First-principles data

Formula, Case, Method, Remark, Result
"hydroxylated monoclinic HfO2(-111) surface (2.3 terminal OH/nm², 2.3 bridging OH/nm²)", "C atom (in C8H13HfO; bonded to 3 C and Hf) of the adsorbed product of the step O-H* + Hf(MeCp)2Me(OMe) → O-Hf(MeCp)Me(OMe)* + MeCpH, θ = 0.76 nm⁻²", HSE06 ΔSCF on r2SCAN+rVV10 geometries, not checked against measurements; the product may have lower forms, core-level C 1s binding-energy shift (relative to C bonded to 3 C and Hf in gaseous Hf(MeCp)2Me(OMe)) -0.15 eV
Ru(0001) surface with a 1/4 ML p(2×2) oxygen adlayer in hcp hollow sites, "C atom (bonded to 3 H and C; 2.4 Å above the adsorbate-free surface's top heavy atom) of intact adsorbed C2H6, θ = 0.99 nm⁻²", RPBE ΔSCF on r2SCAN+rVV10 geometries, not checked against measurements, C 1s XPS chemical shift vs. C bonded to 3 H and C in C2H6 vapor with the adsorbate-free substrate's work function added -1.24 eV
a-SiO2 with OH coverage of 4.1 nm⁻², "C atom (in a molecule with no bond to the surface; bonded to 2 H, N and C; one of 2 alike) of intact adsorbed trimethyl(pyrrolidino)silane, θ = 0.69 nm⁻²", r2SCAN ΔSCF on r2SCAN+rVV10 geometries, "not checked against measurements; one small patch, and a learned potential made the glass; the surface is metastable, as it has a lower form; at best metastable, as a reacted form is lower", "core-level C 1s binding-energy shift (relative to C bonded to 2 H, N and C in gaseous SiMe3(NC4H8)) 0.05 eV; initial-state part of the C 1s shift (relative to C bonded to 2 H, N and C in gaseous SiMe3(NC4H8)) 0.85 eV; final-state (screening) part of the C 1s shift (relative to C bonded to 2 H, N and C in gaseous SiMe3(NC4H8)) -0.80 eV"
"Si(100)-(2×1), with one H on each dimer atom", "C atom (in C11H21O2; bonded to H, O and 2 C) of reacted 2,2,6,6-tetramethyl-3,5-heptanedione (enol) (turned into C11H21O2 (with H from the slab, on Si)), coverage 0.42 per nm²", PBEsol ΔSCF on r2SCAN+rVV10 geometries, not checked against measurements; other products may be lower, "core-level C 1s binding-energy shift (relative to C bonded to O and 2 C in gaseous Hthd, 1.25, 1.43 and 1.53 Å from its heavy neighbours) -1.52 eV"
hydroxylated alpha-phase Al2O3 (0001) with 15.3 × 10¹⁴ bridging OH groups per cm², "C atom (in C4H13N2Si; bonded to 3 H and N; one of 4 alike) of the adsorbed product of the step O-H* + SiH(NMe2)3 → O-SiH(NMe2)2* + HNMe2, θ = 0.73 nm⁻²", HSE06 ΔSCF on r2SCAN+rVV10 geometries, not checked against measurements; the product may have lower forms, shift in carbon 1s binding energy from that of carbon bonded to 3 H and N in tris(dimethylamino)silane vapour -0.80 eV
half-monolayer (2×1) phase of O in triply coordinated sites on Mo(110), "C atom (in C5MoO5; bonded to O and Mo, and to Mo of the surface) of reacted Mo(CO)6 (split into C5MoO5 (on Mo and O) and CO (on Mo)), θ = 0.89 nm⁻²", RPBE ΔSCF on r2SCAN+rVV10 geometries, not checked against measurements; other products may be lower, "chemical shift ΔE_b of the C 1s photoelectron line after adding the work function of the surface without adsorbates, taking C attached to O and Mo in gas-phase Mo hexacarbonyl as zero -2.62 eV"
clean Ir(111) surface, "C atom (bonded to 3 H and C; C-C 1.52 Å; 2.9 Å above the adsorbate-free surface's top heavy atom) of intact adsorbed AlEt3, θ = 0.98 nm⁻²", r2SCAN ΔSCF on r2SCAN+rVV10 geometries, "not checked against measurements; partly dissociated, with a bond stretched by over 18%", "core-level C 1s binding-energy shift (relative to C bonded to 3 H and C in gaseous AlEt3, after adding the adsorbate-free surface's work function) -0.76 eV; initial-state part of the C 1s shift (relative to C bonded to 3 H and C in gaseous AlEt3, after adding the adsorbate-free surface's work function) 1.63 eV; final-state (screening) part of the C 1s shift (relative to C bonded to 3 H and C in gaseous AlEt3, after adding the adsorbate-free surface's work function) -2.39 eV"
(100)-oriented Si0.5Ge0.5 in the 2×1 dimer reconstruction with one chemisorbed H at every dimer atom, "C atom (in CH3In; bonded to 3 H and In) of reacted InMe3 (split into CH3In (on Ge) and 2 × CH3 (on Si)), θ = 0.82 nm⁻²", PBEsol ΔSCF on r2SCAN+rVV10 geometries, not checked against measurements; one random arrangement of the alloy; other products may be lower, C 1s core-level shift (CLS) referenced to C with 3 H and one In as bonded neighbors in the free TMIn molecule -1.10 eV